First-principles data

Formula; System; Theory; Remark; Result
(-111) face of bare monoclinic ZrO2; ordered monolayer of the phosphonic acid C7H9O3P (R-PO(OH)2 → RPO3H* + H*, R = benzyl, H* on a surface anion); BEEF-vdW on rev-vdW-DF2 geometries; "this kind of calculation missed its lab check; at one density or more, a proton has passed between the heads, so the equation gives their average form; at one density or more, protons moved, so the layer isn't quite the equation's product"; most favorable packing density by energy per molecule (2.25 or 4.51) 2.25 molecules/nm²
bare TiC(100); ordered monolayer of the phosphonic acid C4H11O3P (R-PO(OH)2 → RPO3H* + ½ H2, R = butyl); BEEF-vdW on rev-vdW-DF2 geometries; this kind of calculation missed its lab check; optimal packing density among 3.06, 3.57 and 4.29 (lowest energy per molecule) 3.06 molecules/nm²
bare α-Al2O3(1-102); ordered monolayer of the alcohol C8H18O (R-OH → RO* + H*, R = octyl, H* on a surface anion); BEEF-vdW on rev-vdW-DF2 geometries; this kind of calculation missed its lab check; most favorable packing density by energy per molecule (2.74 or 4.11) 4.11 molecules/nm²
adsorbate-free rutile-type TiO2(110); ordered monolayer of the amine C4H11N (R-NH2 → RNH2*, R = butyl); BEEF-vdW on rev-vdW-DF2 geometries; "this kind of calculation missed its lab check; sensitive to the slab's thickness; at one density or more, not every molecule is bonded to the surface"; optimal packing density among 2.61, 3.49 and 5.23 (lowest energy per molecule) 2.61 molecules/nm²
bare MgO(100); ordered monolayer of the thiol C12H26S (R-SH → RS* + H*, R = dodecyl, H* on a surface anion); r²SCAN+rVV10 on rev-vdW-DF2 geometries; "this kind of calculation missed its lab check; at one density or more, protons moved, so the layer isn't quite the equation's product"; optimal packing density among 3.25, 3.79 and 4.55 (lowest energy per molecule) 4.55 molecules/nm²
uncoated AlN(10-10) substrate; ordered monolayer of the phosphonic acid C11H25O4P (R-PO(OH)2 → RPO3H* + H*, R = 11-hydroxyundecyl, H* on a surface anion); rev-vdW-DF2; "this kind of calculation missed its lab check; at one density or more, protons moved, so the layer isn't quite the equation's product; at one density or more, the molecules pull a cation off the surface, and may etch it"; optimal packing density among 2.59, 3.24 and 4.32 (lowest energy per molecule) 3.24 molecules/nm²
unmodified iridium (111); ordered monolayer of the phosphonic acid C6H7O3P (R-PO(OH)2 → RPO3H* + ½ H2, R = phenyl); optB88-vdW on rev-vdW-DF2 geometries; this kind of calculation missed its lab check; optimal packing density among 3.93, 4.49 and 5.24 (lowest energy per molecule) 3.93 molecules/nm²
bare Au(111); ordered monolayer of the phosphonic acid C18H39O3P (R-PO(OH)2 → RPO3* + H2, R = octadecyl); BEEF-vdW on rev-vdW-DF2 geometries; "this kind of calculation missed its lab check; without the herringbone reconstruction"; optimal packing density among 3.43, 3.92 and 4.58 (lowest energy per molecule) 3.43 molecules/nm²
bare tetragonal SrTiO3(001), TiO2-ended; ordered monolayer of the thiol C6H6S (R-SH → RS* + H*, R = phenyl, H* on a surface anion); r²SCAN+rVV10 on rev-vdW-DF2 geometries; "this kind of calculation missed its lab check; at one density or more, not every molecule is bonded to the surface; at one density or more, protons moved, so the layer isn't quite the equation's product"; optimal packing density among 2.2, 3.3 and 4.95 (lowest energy per molecule) 2.20 molecules/nm²
Si(111), with one OH on each top Si atom; ordered monolayer of the aminosilane C22H49NSi (O-H* + R-SiMe2(NMe2) → O-SiMe2R* + HNMe2, R = octadecyl); BEEF-vdW on rev-vdW-DF2 geometries; this kind of calculation missed its lab check; optimal packing density among 2.23, 2.61 and 3.13 (lowest energy per molecule) 2.23 molecules/nm²
adsorbate-free rutile-type GeO2(110); ordered monolayer of the amine C10H6F17N (R-NH2 → RNH2*, R = 1H,1H,2H,2H-perfluorodecyl); rev-vdW-DF2; "this kind of calculation missed its lab check; sensitive to the slab's thickness"; optimal packing density among 2.24, 2.8 and 3.74 (lowest energy per molecule) 2.24 molecules/nm²
unmodified aluminum (111); ordered monolayer of the sulfonic acid C8H18O3S (R-SO3H → RSO3* + ½ H2, R = octyl); optB88-vdW on rev-vdW-DF2 geometries; this kind of calculation missed its lab check; optimal packing density among 3.63, 4.15 and 4.84 (lowest energy per molecule) 4.15 molecules/nm²